DFT results

Formula  Symmetry  Functional  Result
tetragonal LaFeAsO  -  r2SCAN meta-GGA  1D u_rms(La) at 0 K 0.033 angstrom; 1D u_rms(Fe) at 0 K 0.045 angstrom; 1D u_rms(As) at 0 K 0.042 angstrom; 1D u_rms(O) at 0 K 0.057 angstrom
Ag1 F1 Sr1 Te1  P4/nmm, No. 129  r2SCAN meta-GGA  1D u_rms(Ag) at 0 K 0.052 angstrom; 1D u_rms(Sr) at 0 K 0.044 angstrom; 1D u_rms(Te) at 0 K 0.040 angstrom; 1D u_rms(F) at 0 K 0.065 angstrom
Al3 Cu1 Sc2  R-3m, No. 166  r2SCAN meta-GGA  1D u_rms(Sc) at 0 K 0.046 angstrom; 1D u_rms(Cu) at 0 K 0.046 angstrom; 1D u_rms(Al) at 0 K 0.051 angstrom
Mn3 O8 Sn1  P63mc, No. 186  r2SCAN+U  1D u_rms(Mn) at 0 K 0.034 angstrom; 1D u_rms(Sn) at 0 K 0.030 angstrom; 1D u_rms(O) at 0 K 0.051 angstrom
tetragonal NiZn  -  r2SCAN meta-GGA  1D u_rms(Ni) at 0 K 0.042 angstrom; 1D u_rms(Zn) at 0 K 0.040 angstrom
WFeSi  F-43m  r2SCAN meta-GGA  1D u_rms(W) at 0 K 0.025 angstrom; 1D u_rms(Fe) at 0 K 0.033 angstrom; 1D u_rms(Si) at 0 K 0.043 angstrom
Mo2Te3Se  P3m1  r2SCAN+rVV10  1D u_rms(Mo) at 0 K 0.033 angstrom; 1D u_rms(Te) at 0 K 0.034 angstrom; 1D u_rms(Se) at 0 K 0.038 angstrom
B3 O9 Sc1 Sr3  R-3, No. 148  r2SCAN meta-GGA  1D u_rms(Sr) at 0 K 0.040 angstrom; 1D u_rms(Sc) at 0 K 0.040 angstrom; 1D u_rms(B) at 0 K 0.053 angstrom; 1D u_rms(O) at 0 K 0.059 angstrom
TiVO4  C2/m  r2SCAN+U  1D u_rms(Ti) at 0 K 0.039 angstrom; 1D u_rms(V) at 0 K 0.037 angstrom; 1D u_rms(O) at 0 K 0.057 angstrom
Fe1 Rh2 Se4  C2/m, No. 12  r2SCAN meta-GGA  1D u_rms(Fe) at 0 K 0.051 angstrom; 1D u_rms(Rh) at 0 K 0.035 angstrom; 1D u_rms(Se) at 0 K 0.040 angstrom
CuAlTeSe  Cc  r2SCAN meta-GGA  1D u_rms(Cu) at 0 K 0.053 angstrom; 1D u_rms(Al) at 0 K 0.053 angstrom; 1D u_rms(Te) at 0 K 0.038 angstrom; 1D u_rms(Se) at 0 K 0.043 angstrom
iodide sodalite (Na4Al3Si3O12I)  -  r2SCAN meta-GGA  1D u_rms(Na) at 0 K 0.071 angstrom; 1D u_rms(Al) at 0 K 0.045 angstrom; 1D u_rms(Si) at 0 K 0.042 angstrom; 1D u_rms(O) at 0 K 0.061 angstrom; 1D u_rms(I) at 0 K 0.055 angstrom
Ag1 O8 W2 Y1  C2/m, No. 12  r2SCAN meta-GGA  1D u_rms(Ag) at 0 K 0.054 angstrom; 1D u_rms(Y) at 0 K 0.036 angstrom; 1D u_rms(W) at 0 K 0.028 angstrom; 1D u_rms(O) at 0 K 0.057 angstrom
Nb1 P1 V1  Pnma, No. 62  r2SCAN meta-GGA  1D u_rms(Nb) at 0 K 0.034 angstrom; 1D u_rms(V) at 0 K 0.039 angstrom; 1D u_rms(P) at 0 K 0.042 angstrom
La1 O4 Ta1  C2/c, No. 15  r2SCAN meta-GGA  1D u_rms(La) at 0 K 0.032 angstrom; 1D u_rms(Ta) at 0 K 0.028 angstrom; 1D u_rms(O) at 0 K 0.057 angstrom
S1 Se3 Zr2  Pmn21, No. 31  r2SCAN+rVV10  1D u_rms(Zr) at 0 K 0.042 angstrom; 1D u_rms(Se) at 0 K 0.042 angstrom; 1D u_rms(S) at 0 K 0.050 angstrom
Al1 B1 S3  Cmc21, No. 36  r2SCAN+rVV10  1D u_rms(Al) at 0 K 0.050 angstrom; 1D u_rms(B) at 0 K 0.059 angstrom; 1D u_rms(S) at 0 K 0.048 angstrom
Pd1 Rb2 Se2  Immm, No. 71  r2SCAN+rVV10  1D u_rms(Rb) at 0 K 0.053 angstrom; 1D u_rms(Pd) at 0 K 0.039 angstrom; 1D u_rms(Se) at 0 K 0.045 angstrom
B2 Co2 O5  P-1, No. 2  r2SCAN+U  1D u_rms(Co) at 0 K 0.041 angstrom; 1D u_rms(B) at 0 K 0.052 angstrom; 1D u_rms(O) at 0 K 0.057 angstrom
Bi6 Mn1 Te10  R-3m, No. 166  r2SCAN+rVV10  1D u_rms(Bi) at 0 K 0.038 angstrom; 1D u_rms(Mn) at 0 K 0.054 angstrom; 1D u_rms(Te) at 0 K 0.041 angstrom
Co1 Cs2 F6 Na1  C2/m, No. 12  r2SCAN+U  1D u_rms(Cs) at 0 K 0.046 angstrom; 1D u_rms(Na) at 0 K 0.064 angstrom; 1D u_rms(Co) at 0 K 0.042 angstrom; 1D u_rms(F) at 0 K 0.070 angstrom
Ba1 Ga2 Se2 Te2  Cccm, No. 66  r2SCAN+rVV10  1D u_rms(Ba) at 0 K 0.044 angstrom; 1D u_rms(Ga) at 0 K 0.046 angstrom; 1D u_rms(Te) at 0 K 0.042 angstrom; 1D u_rms(Se) at 0 K 0.047 angstrom
CoVO4  Cmcm  r2SCAN+U  1D u_rms(Co) at 0 K 0.034 angstrom; 1D u_rms(V) at 0 K 0.035 angstrom; 1D u_rms(O) at 0 K 0.053 angstrom
B6 O18 Sc1 Sr6 Y1  R-3, No. 148  r2SCAN meta-GGA  1D u_rms(Sr) at 0 K 0.041 angstrom; 1D u_rms(Y) at 0 K 0.036 angstrom; 1D u_rms(Sc) at 0 K 0.040 angstrom; 1D u_rms(B) at 0 K 0.053 angstrom; 1D u_rms(O) at 0 K 0.060 angstrom